When a surface O atom (bonded to Si, and to W of the adsorbate; 0.3 Å below the adsorbate-free surface's top heavy atom) beside the adsorbed product of the step O-WCl4* + AlHMe2 → O-WHCl3* + AlMe2Cl (earlier: WCl5 binds at O-H and loses Cl as HCl) on SiO2(101) (α-cristobalite, single SiOH: 4.9 nm⁻²) (adsorbed at an areal density of 0.61/nm²) is calculated with PBEsol ΔSCF on r2SCAN+rVV10 geometries (remark: its lab check passed, but had no case like this; the product may have lower forms), the core-level O 1s binding energy (from the vacuum level of the adsorbate-free surface, calibrated to one measured line) is 537.84 eV and the core-level O 1s binding-energy shift (relative to the substrate's own line) is -0.11 eV. We ran r2SCAN ΔSCF on r2SCAN+rVV10 geometries on an O atom (in H3OSi; bonded to H and Si, and to Hf of the surface) of the adsorbed product of the step O-SiH2(NEt2)* + H2O → O-SiH2(OH)* + HNEt2 (earlier: SiH2(NEt2)2 binds at O-H and loses NEt2 as HNEt2) on hydroxylated monoclinic HfO2(-111) surface (2.3 terminal OH/nm², 2.3 bridging OH/nm²) (adsorbed at an areal density of 0.76/nm²) (remark: its lab check passed, but had no case like this; the product may have lower forms) and found that its core-level O 1s binding energy (from the vacuum level of the adsorbate-free surface, calibrated to one measured line) is 537.78 eV, its core-level O 1s binding-energy shift (relative to the substrate's own line) is 2.57 eV, its initial-state part of the O 1s shift (relative to the substrate's own line) is 1.06 eV and its final-state (screening) part of the O 1s shift (relative to the substrate's own line) is 1.51 eV. When a surface O atom (bonded to H and Al, and to Al of the adsorbate; donating an H bond to O; 0.2 Å above the adsorbate-free surface's top heavy atom) beside the adsorbed product of the step O-AlMe2* + H2O2 → O-AlMe(OMe)* + H2O (earlier: AlMe3 monomer binds at O-H and loses Me as CH4) on hydroxylated alpha-phase Al2O3 (0001) with 15.3 × 10¹⁴ bridging OH groups per cm² (adsorbed at an areal density of 0.73/nm²) is calculated with r2SCAN ΔSCF on r2SCAN+rVV10 geometries (remark: its lab check passed, but had no case like this; the product may have lower forms), the core-level O 1s binding energy (from the vacuum level of the adsorbate-free surface, calibrated to one measured line) is 536.22 eV, the core-level O 1s binding-energy shift (relative to the substrate's own line) is 1.98 eV, the initial-state part of the O 1s shift (relative to the substrate's own line) is 1.42 eV and the final-state (screening) part of the O 1s shift (relative to the substrate's own line) is 0.56 eV. When a surface O atom (bonded to 2 Zr, and to Al of the adsorbate; level with the adsorbate-free surface's top heavy atom) beside intact adsorbed AlCl3 on bare monoclinic-phase ZrO2 (-111) substrate (adsorbed at an areal density of 0.75/nm²) is calculated with HSE06 ΔSCF on r2SCAN+rVV10 geometries (remark: its lab check passed, but had no case like this; at best metastable, as a reacted form is lower), the core-level O 1s binding energy (from the vacuum level of the adsorbate-free surface, calibrated to one measured line) is 535.31 eV and the core-level O 1s binding-energy shift (relative to the substrate's own line) is 0.13 eV. When a surface O atom (bonded to H and 2 Ti; level with the adsorbate-free surface's top heavy atom) beside the adsorbed product of the step MeOH → OMe* + H* (MeOH dissociates at a bond to H) on bare rutile TiO2(110) (coverage 0.87 per nm²) is calculated with r2SCAN ΔSCF on r2SCAN+rVV10 geometries (remark: the product may have lower forms), the core-level O 1s binding energy (from the vacuum level of the adsorbate-free surface, calibrated to one measured line) is 537.27 eV, the core-level O 1s binding-energy shift (relative to the substrate's own line) is 1.21 eV, the initial-state part of the O 1s shift (relative to the substrate's own line) is -0.03 eV and the final-state (screening) part of the O 1s shift (relative to the substrate's own line) is 1.24 eV. When an O atom (in CHO2; bonded to C, and to La of the surface; accepting an H bond from O) of the adsorbed product of the step OH* + HCOOH → O2CH* + H2O on (0001)-oriented hexagonal La2O3 with a hydroxylated surface carrying 10.0 OH sites per nm² (adsorbed at an areal density of 0.83/nm²) is calculated with HSE06 ΔSCF on r2SCAN+rVV10 geometries (remark: its lab check passed, but had no case like this; one of several forms of this termination; the surface is metastable, as it has a lower form; the product may have lower forms; a little less sure, as it converged slowly), the core-level O 1s binding energy (from the vacuum level of the adsorbate-free surface, calibrated to one measured line) is 535.89 eV. We ran RPBE ΔSCF on r2SCAN+rVV10 geometries on an O atom (bonded to C, and to Ir of the surface) of intact adsorbed Co(CO)3(NO) on Ir(111)-(2×2) with 0.25 ML of O in fcc sites (adsorbed at an areal density of 0.98/nm²) (remark: its lab check passed, but had no case like this; partly dissociated, with a bond stretched by over 18%; at best metastable, as a reacted form is lower) and found that its core-level O 1s binding energy (from the Fermi level, calibrated to one measured line) is 530.68 eV. We ran r2SCAN ΔSCF on r2SCAN+rVV10 geometries on a surface O atom (bonded to 2 H and Zn; donating an H bond to I, donating an H bond to O; 0.6 Å above the adsorbate-free surface's top heavy atom) beside reacted SiH2I2 (split into SiH2 (on O) and 2 × I (on Zn)) on hydroxylated wurtzite ZnO(0001) (5.6 bridging OH/nm²) (adsorbed at an areal density of 0.92/nm²) (remark: its lab check passed, but had no case like this; the slab has an unscreened polarization field; the slab's own field lowers the top's lines by roughly 0.2 eV against the substrate's; other products may be lower) and found that its core-level O 1s binding energy (from the vacuum level of the adsorbate-free surface, calibrated to one measured line) is 536.38 eV, its core-level O 1s binding-energy shift (relative to the substrate's own line) is 3.11 eV and its initial-state part of the O 1s shift (relative to the substrate's own line) is 1.25 eV.